{"compound": "hydroxylated monoclinic HfO2(001), with 7.6 bridging OH per nm²", "system": "etch step *Hf + *OH + HBr(g) → *Hf-Br + H2O(g) (HBr turning OH into H2O), 1.06 nm² cell", "method": "ωB97M-V//r2SCAN+rVV10", "remark": "not checked against measurements", "adsorption energy before reaction (negative if bound) [eV]": -0.38, "reaction energy (from the separated reactants to the separated products) [eV]": 0.11}
{"compound": "one adsorbed Ir atom on a (0001)-oriented Co substrate compressed by 3% along both in-plane directions", "method": "RPBE", "remark": "the same calculation in r2SCAN+rVV10 missed its lab check on metal adatoms", "adsorption energy from the free atom (negative if bound) [eV]": -4.836}
{"compound": "indium gallium oxide (amorphous, 1 In per 2 Ga)", "system": "In atom (bonded to 6 O; 3.64 Å from the defect) at an O vacancy (charge 0; the missing O was bonded to 2 In and 1 Ga; nearest metals Ga at 1.6 Å, In at 1.9 Å, In at 2.4 Å, Ga at 3.0 Å and Ga at 3.4 Å)", "method": "LAK on r2SCAN geometries", "remark": "such values missed their lab check, which had only other elements; a learned potential made the glass", "quadrupole coupling C_Q of ¹¹⁵In [MHz]": 134}
{"compound": "Si3N4", "space_group": "P63/m", "system": "β-Si3N4-type phase, tensile loading in the [0001] direction, all other stresses zero", "method": "DFT-r2SCAN", "transverse strain (along [2-1-10], at 26.9% tensile strain) [%]": -7.4}